Simulation summary

With DFT (r2SCAN), we obtain for the point defect V_Au[0] (site 1 of 5) in Au₁₄AgAl [P4/mmm] (32-atom simulation cell, with respect to the elemental phases) a formation energy of 0.53 eV.